At the HSE level, RbY3F10 in P63mc shows a calculated smallest direct gap of 9.49 eV and a calculated energy gap including spin-orbit interaction of 9.49 eV.
At the r²SCAN level, Co2GeP in P21/c shows an avg. Bader charge (Co) of 0.04 e, an avg. Bader charge (Ge) of 0.22 e and an avg. Bader charge (P) of -0.30 e.
At the r²SCAN level, Rb2PbNb2O7 in Imm2 shows an average Bader volume of Rb of 24.6 Å3, an average Bader volume of Pb of 19.8 Å3, an average Bader volume of Nb of 9.3 Å3 and an average Bader volume of O of 14.1 Å3.
At the r²SCAN level, Y6NiRh in Pmc21 shows a volumetric mass density of 5.34 g/cm3.
According to r²SCAN, Cu3Au3Al2 in Pmmm has a ΔHf of -0.21 eV atom⁻¹.
According to r²SCAN, Sc3Pu(BO3)4 in C2 has a separation of the two highest valence bands in the VBM spin channel of 0.14 eV and a magnitude of the VBM offset between spin channels of 2.34 eV.
According to r²SCAN+rVV10, C6H16I4N2Pb in P21/c has a nearest-neighbour N–H distance of 1.03 angstrom, a nearest-neighbour H–C distance of 1.08 angstrom, a nearest-neighbour H–I distance of 2.50 angstrom and a nearest-neighbour Pb–I distance of 3.19 angstrom.
At the r²SCAN level, ZrVB2 in Amm2 shows an ε2^inter(0.5 eV) of 61, an ε2^inter(0.75 eV) of 31, an ε2^inter(1 eV) of 29, an ε2^inter(1.25 eV) of 28, an ε2^inter(1.5 eV) of 26 and an ε2^inter(2 eV) of 21.